formula; space group; case; expt.; functional; remark; enthalpy of formation [eV/atom]
CHfN4Y4; I4/m, no. 87; -; -; DFT (PBEsol); -; -1.64
As2CuY; I4/mmm, no. 139; -; -; SevenNet-l3i5 (machine-learned potential); -; -0.81
copper disulfide; R-3m, no. 166; -; -; DFT (PBEsol); -; -0.17
Bi2Ga2Sb2Te9; C2/m, no. 12; -; -; rVV10; -; -0.15
Br6K2Ru; C2/m, no. 12; -; -; BLYP; doubtful: it includes the strain energy of another functional's geometry; -1.02
Ag3As2Ca3Sb; P-62m, no. 189; -; -; PBEsol+D3(BJ); doubtful: it includes the strain energy of another functional's geometry; -0.80
H4N2Sr; I41/amd, no. 141; -; formation enthalpy = -83.2 kcal/mol (298 K); HSE06 hybrid DFT; -; -0.63
LuMoN3; R3c; -; -; r2SCAN meta-GGA; -; -1.07
Na3Li2SbO5; Cm; -; -; AM05; doubtful: it includes the strain energy of another functional's geometry; -1.58
CuGaHg2STe3; Cm, no. 8; -; -; DFT (PBEsol); -; -0.21
In4MgSr5; P4/mmm, no. 123; -; -; r2SCAN meta-GGA; -; -0.45
ordered Rb2In0.5Ga2.5; Imm2, no. 44; -; -; r2SCAN meta-GGA; -; -0.21
AlGaSSe2; Cc, no. 9; -; -; DFT (PBEsol); -; -0.74
AuKTe2; P4/mbm, no. 127; -; -; revTPSS; doubtful: it includes the strain energy of another functional's geometry; -0.48
AlGa5Mg6; Immm, no. 71; -; -; MACE-MPA-0 (machine-learned potential); -; -0.12
Al5Co2; P63/mmc, no. 194; -; formation enthalpy = -70 kcal/mol (298 K); r2SCAN meta-GGA; -; -0.42
FeRe4Si3; I4/mcm, no. 140; -; -; MACE-MPA-0 (machine-learned potential); -; -0.19
Hf2S8SnV; P2/m, no. 10; -; -; HSE06+D3(BJ); doubtful: it includes the strain energy of another functional's geometry; -1.32
ordered BaMg2Te2.5S0.5; C2, no. 5; -; -; mBEEF; doubtful: it includes the strain energy of another functional's geometry; -1.34
BaBiCuSe3; P21/m, no. 11; -; -; AM05; doubtful: it includes the strain energy of another functional's geometry; -0.93
CoPtNi3Al3; P4mm; -; -; DFT (PBEsol); -; -0.53
AsPtSb; P21/c, no. 14; -; -; r2SCAN meta-GGA; -; -0.52
CuNi2S5Te; Cm, no. 8; -; -; rVV10; -; -0.23
FeCo4Pd5; Pmmm; -; -; PET-OMat-S (machine-learned potential); -; 0.04
Rh5ScTi4; P4/mmm, no. 123; -; -; PET-MAD-S 1.6 (machine-learned potential); -; -0.86
CuPdSn; I4/mmm, no. 139; -; -; r²SCAN+SOC; -; -0.23
Ba2La2CoTe2O12; R-3; -; -; r²SCAN+rVV10; -; -2.50
half-Heusler GeIrTa; -; -; -; r²SCAN+D3(BJ); -; -0.68
AlCuMg2; P4mm, no. 99; -; -; DFT (PBEsol); -; -0.06
ordered Bi2Se0.5Te2.5; Imm2, no. 44; -; -; SevenNet-0 (machine-learned potential); -; -0.13
cobalt(III) chloride; R-3, no. 148; sheet, number of layers: 1; -; r²SCAN+rVV10; -; -0.88
Ga2Ir2LaSr; P-3m1, no. 164; -; -; DFT (PBEsol); -; -0.58